Simulation summary

At the rev-vdW-DF2//r2SCAN+rVV10 level, the reaction Li* + F* + HCl(g) → Li vacancy + LiCl(g) + HF(g) at a top Li atom (originally bonded to 5 F) on LiF(100) (1.18 nm² cell) (remark: r2SCAN+rVV10 missed its lab check on which materials etch) shows an energy change of the overall reaction per etched atom of 3.51 eV.

According to hybrid DFT (HSE06), skutterudite LaOs₄Sb₁₂ (r2SCAN-optimized geometry) has a mean Fermi velocity vF of 3.11 ×10⁵ m/s.

At the DFT-PBEsol level, interstitial B at the 1/2⟨110⟩ 60° dislocation in Cu (Fm-3m) (Burgers vector 1/2⟨110⟩, line along ⟨110⟩, glide plane (111), one defect per 7.6 Å of line) (remark: the same calculation in r2SCAN missed its lab check) shows a segregation energy to the dislocation, sign chosen so that positive means attraction of 0.80 eV.

At the DD-RSH-CAM level, Bᵢ in Si₂CN₄ (Aea2) (remark: a lower state may be missing; a further charge may be stable; this method missed its lab check) shows a highest stable defect charge state of 3 e.

According to r2SCAN-D4/SMD//B3LYP-D4 with 12 explicit outer waters, the substitution of C₄H₆O₆ for H₂O in aqueous [TiO(H₂O)₅]²⁺ to form [TiO(C₄H₆O₆)(H₂O)₄]²⁺ (ligand, in any protonation state: L-tartrate) (remark: not checked against measurements, and ωB97M-V/SMD's mean absolute error on binding constants is 1.8 log units) has a log K at 25 °C of 0.8.

At the DFT (LDA) level, layered hexagonal (held flat) GaN with Gd on 16.7% of the cation sites (stress-free, one quasi-random Ga40Gd8N48 cell) (remark: not checked against measurements) shows an energy relative to the wurtzite-type (B4) structure of 360.8 meV per formula unit.

According to r2SCAN+rVV10, (In, F) co-doped rutile TiO₂ with 2 In replacing Ti and 2 F replacing O in 8 formula units (lowest arrangement found, stress-free, space group Amm2) (remark: not checked against measurements) has a fractional contribution of oxygen to the valence band edge of 0.98, a CBM Ti fraction of 0.79, a CBM In fraction of 0.12 and a CBM O fraction of 0.08.

At the ωB97M-V//ωB97X-D3(BJ) level, gas-phase CO elimination from Ni(CO)⁺ leaving bare Ni⁺ (remark: not checked against measurements; unsure, as CCSD(T) disagrees; the double hybrid and the other functionals disagree) shows an energy of dissociation at 0 K of 1.68 eV.

According to DFT-PBEsol, the band of the Si-Cl stretch of Cl bonded to Si (2 modes per cell) at the reacting site after the step SiH2Cl2(g) → SiH2Cl* + Cl* (at the two atoms of one dimer (bare Si and bare Ge)) on Si(001)-(2×1):H surface (termination intact outside the sites involved) (in-plane cell area of 2.4 nm²) (remark: the product may have lower forms) has an intensity-weighted average harmonic wavenumber of 533 cm-1.

According to binary-encounter-Bethe (BEB) theory on Hartree-Fock orbitals with an ωB97M-V threshold, gaseous GeH(OH)3 (name: trihydroxygermane) (remark: not checked against measurements) has a kiz (Maxwellian, Te = 2 eV) of 6.2e-17 m³/s, a kiz (Maxwellian, Te = 3 eV) of 7.4e-16 m³/s, a kiz (Maxwellian, Te = 5 eV) of 6.6e-15 m³/s and a kiz (Maxwellian, Te = 10 eV) of 4.3e-14 m³/s.

At the PBEsol (partly with r2SCAN force constants) + T-matrix and Boltzmann transport level, Gd_Al in 2H-AlN (uncharged defects, mean over crystal directions) (remark: the same calculation in r2SCAN missed its lab check) shows a phononic thermal conductivity at 300 K with 1 × 10¹⁷ defects per cubic centimeter of 309 W/(m·K), a 300 K lattice thermal conductivity at a defect density of 1E18 cm-3 of 288 W/(m·K), a lattice thermal conductivity κl (300 K, 1e19 defects/cm³) of 224 W/(m·K), a lattice thermal conductivity at 300 K for a defect concentration of 1 × 10²⁰ cm⁻³ of 105 W/(m·K) and a lattice thermal conductivity at 300 K for a defect concentration of 1 × 10²¹ cm⁻³ of 27.3 W/(m·K).

According to DFT (r2SCAN), a Ga atom (neighbours O at 1.84, 1.87 and 1.87 Å; H at 1.56 Å; nearest metal Zn at 3.14 Å; 1.56 Å from the defect) at an O vacancy holding one H (charge -1; as H on metal; the missing O was bonded to 1 In and 2 Ga; nearest metals Ga at 1.6 Å, In at 2.3 Å, Ga at 2.6 Å, Zn at 3.5 Å and Ga at 3.5 Å) in amorphous InGaZnO₄ with a low mass density of 5.53 g cm⁻³ (remark: not checked against measurements; a learned potential made the glass; metals trap two of the electrons, and in HSE06 such forms are almost never as stable as charge +1; includes a lasting rearrangement of the glass; without the cell's charged background, about 0.2 eV higher per unit of positive charge; with the core hole its sign may differ) has a ΔEB(Ga 1s, initial state) with respect to the pristine-film Ga average of 0.22 eV and an initial-state Ga 1s core-level binding energy shift relative to the same atom in the defect-free structure of 0.36 eV.